First-principles data

With MACE-MPA-0 (machine-learned potential), we obtain for HfNbCN [P3m1] an elastic constant C$_{44}$ of 128.6 GPa and a Poisson's ratio (Hill) of 0.259.
With SevenNet-0 (machine-learned potential), we obtain for BaFe$_{2}$PAs [#107] an elastic constant C$_{44}$ of 25.38 GPa, a Poisson's ratio (Hill) of 0.290, a longitudinal sound velocity v$_{l}$ (polycrystalline) of 4.169 km s⁻¹, a speed of sound (shear waves, polycrystal) of 2.266 km s⁻¹ and a Debye temperature (elastic) of 281.7 K.
With PET-OMat-S+D3(BJ) (machine-learned potential), we obtain for Sn$_{3}$GeS$_{4}$Se$_{4}$ [#156] an elastic constant C$_{44}$ of 9.13 GPa and a Poisson's ratio (Hill) of 0.275.
With MACE-MPA-0+D3(BJ) (machine-learned potential), we obtain for the indium aluminum oxide InAlO$_{3}$ [#161] an elastic constant C$_{44}$ of 91.21 GPa, a max. Γ phonon freq. (computed cell) of 673.0 1/cm, a Poisson's ratio (Hill) of 0.267, a longitudinal sound velocity v$_{l}$ (polycrystalline) of 7.022 km s⁻¹, a speed of sound (shear waves, polycrystal) of 3.959 km s⁻¹ and a Debye temperature (elastic) of 602.2 K.
With SevenNet-l3i5 (machine-learned potential), we obtain for the iridium palladium germanide IrPdGe [#129] (remark: doubtful: the cell is unstable against strain in DFT) an elastic constant C$_{44}$ of 1.67 GPa and a Poisson's ratio (Hill) of 0.439.
Calculations on the Fe-Pt-Ni compound FePt$_{2}$Ni$_{4}$ [#166] with SevenNet-l3i5 (machine-learned potential) yield an elastic constant C$_{44}$ of 54.63 GPa.
With PET-OMAD-S (machine-learned potential), we obtain for the silver hafnium nitride AgHf$_{2}$N$_{3}$ [#166] an elastic constant C$_{44}$ of 56.01 GPa and a Poisson's ratio (Hill) of 0.312.
With PET-MAD-S 1.6 (machine-learned potential), we obtain for CdZnAsI [#160] an elastic constant C$_{44}$ of 7.85 GPa, a Poisson's ratio (Hill) of 0.315, a longitudinal sound velocity v$_{l}$ (polycrystalline) of 2.974 km s⁻¹, a speed of sound (shear waves, polycrystal) of 1.547 km s⁻¹ and a Debye temperature (elastic) of 164.3 K.
Calculations on MgPb2Br6 [P-31m] with PET-MAD-S 1.6+D3(BJ) (machine-learned potential) yield an elastic constant C$_{44}$ of 21.14 GPa, a max. Γ phonon freq. (computed cell) of 201.7 1/cm, a Poisson's ratio (Hill) of 0.325, a longitudinal sound velocity v$_{l}$ (polycrystalline) of 3.095 km s⁻¹, a speed of sound (shear waves, polycrystal) of 1.577 km s⁻¹ and a Debye temperature (elastic) of 165.7 K.
Calculations on wurtzite AlN [P63mc] with MACE-MPA-0 (machine-learned potential) yield an elastic constant C$_{44}$ of 101.4 GPa, a Poisson's ratio (Hill) of 0.246, a longitudinal sound velocity v$_{l}$ (polycrystalline) of 10.00 km s⁻¹, a speed of sound (shear waves, polycrystal) of 5.805 km s⁻¹ and a Debye temperature (elastic) of 871.0 K. Experimentally, AlN (P63mc) has a C44 of 118 GPa (hexagonal, single crystal, 298 K), a Poisson's ratio of 0.24 (ceramic, substrate material), a longitudinal speed of sound of 10.7 km/s (ceramic, density 3.23 g/cm3), a transverse speed of sound of 6360 m/s and a Debye temperature of 962 K (wurtzite, for T < 300 K).
Calculations on In$_{3}$GaSe$_{2}$S$_{2}$ [#156] with PET-OMat-S+D3(BJ) (machine-learned potential) yield an elastic constant C$_{44}$ of 8.62 GPa and a Poisson's ratio (Hill) of 0.277.
Calculations on β-Sn3N4 [P63/m] with PET-MAD-S 1.6 (machine-learned potential) yield an elastic constant C$_{44}$ of 30.80 GPa, a Poisson's ratio (Hill) of 0.367, a theoretical Vickers hardness (H$_{v}$, empirical model) of 5.097 GPa, a longitudinal sound velocity v$_{l}$ (polycrystalline) of 5.242 km s⁻¹, a speed of sound (shear waves, polycrystal) of 2.405 km s⁻¹ and a Debye temperature (elastic) of 315.3 K. Measurements on Sn3N4 (γ, spinel, Fd-3m) find a Vickers hardness of 11 GPa.
With SevenNet-0 (machine-learned potential), we obtain for MgHgSeTe [#160] an elastic constant C$_{44}$ of 10.20 GPa, a Poisson's ratio (Hill) of 0.370, a longitudinal sound velocity v$_{l}$ (polycrystalline) of 3.057 km s⁻¹, a speed of sound (shear waves, polycrystal) of 1.390 km s⁻¹ and a Debye temperature (elastic) of 146.6 K.
With SevenNet-0+D3(BJ) (machine-learned potential), we obtain for MoSeTe [#160] an elastic constant C$_{44}$ of 10.34 GPa and a Poisson's ratio (Hill) of 0.344.
With DFT (PBE), we obtain for SrCaAsBr [#123] an elastic constant C$_{44}$ of 15.66 GPa, a Poisson's ratio (Hill) of 0.243, a longitudinal sound velocity v$_{l}$ (polycrystalline) of 4.166 km s⁻¹, a speed of sound (shear waves, polycrystal) of 2.426 km s⁻¹ and a Debye temperature (elastic) of 257.6 K.
Calculations on the Ni-Cu-Al compound NiCuAl$_{2}$ [#123] with MACE-MPA-0 (machine-learned potential) yield an elastic constant C$_{44}$ of 92.76 GPa.